Calculated properties

The (110) surface of AuIn4 (space group Ccce) (8.5 Å film) was studied in PET-OMat-S (machine-learned potential), where its surface energy equals 0.43 J/m2.